DFT results

Sr<sub>2</sub>Li<sub>2</sub>AsP in Pmc2<sub>1</sub>, No. 26 by WC -> hole mass (harmonic mean over directions) 0.338 m_e, energy of mixing from LiSrAs and LiSrP in the Pnma structure 2.993 meV/atom